Within PBE0-D3(BJ)//ωB97X-D3(BJ), gaseous Mo(iPrCp) (name: (isopropylcyclopentadienyl)molybdenum) is found to have an adiabatic electron affinity of 0.97 eV.

One impact of a neutral 35 eV Ar atom on Cl-terminated Si0.5Ge0.5(100)-(2×1) (one Cl per dimer atom) (normal incidence (polar angle 0°), impact parameter 0.1 Å to the highest atom (Cl), 0.10 Å to Cl 2.0 Å above the top and 0.75 Å to Ge at the top, slab temperature 0 K) was studied in PBEsol on r²SCAN geometries (remark: not checked against measurements; a longer run might end differently; one trajectory, not a mean), where its lasting change in total energy on going from the undisturbed target and free incident particle to the relaxed target plus any departed particles at rest equals 4.26 eV.

Within DFT (LDA), the AcBbA BcCaB to AcBbA CaAbC sliding transition in a bilayer of α-In2Se3-type In2S3 with the fourfold sides facing (P⊥ = 1 GPa, sites bottom → top, anions uppercase) (remark: not checked against measurements; a layer's own planes slip at some shifts, so it may keep its form only by symmetry) is found to have a shear DW energy (FK model) of 0.863 eV/nm, a tensile domain wall energy (Frenkel-Kontorova model) of 1.577 eV/nm and a tensile DW width (FK model) of 4.96 nm.

Within optB88-vdW//rev-vdW-DF2, the surface reaction PtF6* + B* ⟶ PtF5* + BF* on the Pt(111) slab (remark: the same calculation in rev-vdW-DF2 missed its lab check) is found to have an activation energy relative to the separately adsorbed reactants of 0.37 eV.

Within hybrid DFT (HSE06), a gallium–nitrogen defect pair (Ga(In)–N(O)) in c-In2O3 (charge +2, spin 1/2, on the In site with 6 O at a mean 2.19 Å, about C1 symmetry, nucleus: O with 1 Ga at 2.05 Å and 3 In at 2.16 to 2.20 Å, 2.92 Å from the atom with the most spin) is found to have a net p-electron spin within the atom's projector augmented-wave sphere of 0.016 electrons.

A P atom (in C4H10O2P; bonded to 2 O and C, and to W of the surface) of reacted BuPO3H2 (split into C4H10O2P (on W) and OH (on W)) on bare W(110) slab (at a coverage of 0.67/nm²) was studied in r²SCAN ΔSCF on r²SCAN+rVV10 geometries (remark: not checked against measurements; other products may be lower), where its core-level P 2p3/2 binding-energy shift (relative to P bonded to 3 O and C in gaseous BuPO3H2, after adding the adsorbate-free surface's work function) equals -2.51 eV, its initial-state part of the P 2p3/2 shift (relative to P bonded to 3 O and C in gaseous BuPO3H2, after adding the adsorbate-free surface's work function) equals 0.72 eV and its final-state (screening) part of the P 2p3/2 shift (relative to P bonded to 3 O and C in gaseous BuPO3H2, after adding the adsorbate-free surface's work function) equals -3.23 eV.

Within DFT (PBEsol), Ru substituting for Al at the coincidence interface of NiAl(110) with Ta-terminated WC-type TaN(0001) (one solute atom per 1.51 nm², matched at 13:20 surface cells, rotated by 16.1°, TaN strained by 1.5% and -0.6%) (remark: the same calculation in r2SCAN missed its lab check; an idealized interface, with no sites tried inside the TaN; the conductor would break within itself first) is found to have a change in ideal work of separation per segregant atom, Rice-Wang thermodynamic model, segregant on the NiAl fracture surface (negative if embrittling) of 1.43 eV.

Within r²SCAN+rVV10, H at an O vacancy near the interface of amorphous Al2O3 with SnO(001) (2.7 Å deep in SnO, measured from interface 1) (remark: one site in one model; includes a wider rearrangement of the stack; the passivant doesn't stay bonded at the defect; an unsure charge correction; its depth differs with its charge; not checked against measurements) is found to have a defect passivation energy with a reservoir of H2 molecules and a mid-gap Fermi level in SnO (negative for an exothermic reaction) of -0.53 eV.

Within hybrid DFT (HSE06), magnesium replacing hafnium in monoclinic HfO2 (q = +1, 1 unpaired spin) is found to have an on-site spring constant k_min of magnesium in the most compliant direction of 7.3 eV/Å², an on-site force constant of Mg along the intermediate principal axis of 11.2 eV/Å² and a largest eigenvalue of the on-site force-constant matrix of Mg of 15.3 eV/Å².

the third transition state in the aqueous cleavage of the Ge-O bond of GeF3-OSi(OH)3 (a cluster model of a silicate of Ge) by acid hydrolysis with H3O⁺ (3 further explicit waters, etchant at 1 mol/L, associative path; at this point: H transfer) was studied in ωB97M-V/SMD//B3LYP-D4, where its Wiberg bond index of the Ge–O bond to the leaving group equals 0.46, its IAO charge on the central Ge atom equals 1.85 e and its q_IAO(leaving O) equals -0.88 e.

the first transition state in the aqueous cleavage of the Si-N bond of Si(CH3)(NH2)2-NHSiH3 (a cluster model of SiCN) by F⁻ with NH4⁺ (3 further explicit waters, etchant at 1 mol/L, its parts already together, associative path; at this point: Si-F forms) was studied in ωB97M-V/SMD//B3LYP-D4, where its Wiberg bond index of the Si–N bond to the leaving group equals 0.83, its IAO charge on the central Si atom equals 1.67 e, its q_IAO(leaving N) equals -1.16 e and its Si-F Wiberg bond order (forming bond) equals 0.17.

Within r²SCAN on HSE06 geometries, a sulfur–zinc defect pair (S(O)–Zn(Ga)) in monoclinic Ga2O3 (charge 0, spin 1/2, on the Ga site with 4 O at a mean 1.84 Å and the O site with 3 Ga at a mean 1.91 Å, about Cs symmetry, nucleus: O with 2 Ga at 1.81 to 1.87 Å and 1 Zn at 1.87 Å, 3.02 Å from the atom with the most spin, mean of 2 alike) (remark: this charge is never the stable one) is found to have an eQV_zz/h at the ¹⁷O nucleus of 5.76 MHz and a spin density integrated over the atom's Voronoi cell of 0.048 electrons.

An O atom (bonded to 3 In and 1 Zn at 1.96 to 2.40 Å) in non-crystalline In–Ga–Zn oxide with [In]:[Ga]:[Zn] = 2:1:3 (pristine structure from quench run 6) was studied in r²SCAN with semicore states (remark: such values missed their lab check; a learned potential made the glass; the sign means little, as η is near 1), where its ¹⁷O quadrupole coupling constant (C_Q) equals 2.29 MHz.

the reaction Rh(acac)(cod)* → Rh(CH3C(O)CHC(CH2)O)(cod)* + H* on Rh(111) precovered with 5.7 CO per nm² (1.57 nm² cell, acac: acetylacetonate, cod: 1,5-cyclooctadiene) was studied in harmonic transition-state theory on optB88-vdW//rev-vdW-DF2 (remark: the same calculation in rev-vdW-DF2 missed its lab check on clean surfaces' barriers; any barrier to entering the layer is left out; may be too fast, as any rise to the separated fragments isn't counted), where its log10 of the reactive sticking probability at 300 °C, assuming no blocking by the layer equals 0.0.

Within binary-encounter-Bethe (BEB) theory on Hartree-Fock orbitals with an ωB97M-V threshold, gaseous ZrCl3(OMe) (name: trichloro(methoxo)zirconium) (remark: not checked against measurements) is found to have a total electron impact ionisation cross-section at 12 eV of 0.128 Å² and a total electron impact ionisation cross-section at 15 eV of 1.68 Å².

An O atom (bonded to 1 Ga and 3 Zn; to 1 Ga and 2 Zn without the defect; 3.48 Å from the defect) at an O vacancy holding one H (charge -1; as H on metal; the missing O was bonded to 3 Ga; nearest metals Ga at 1.5 Å, Ga at 1.9 Å, Ga at 2.0 Å, Zn at 2.5 Å and Zn at 3.4 Å) in amorphous gallium-zinc oxide (1:2 Ga:Zn) was studied in DFT (r2SCAN) (remark: such values missed their lab check; a learned potential made the glass; it may ionize in a larger cell; metals trap two of the electrons, and in HSE06 such forms are almost never as stable as charge +1), where its ¹⁷O quadrupole coupling constant (C_Q) equals 2.58 MHz and its quadrupolar asymmetry parameter ηQ equals 0.84.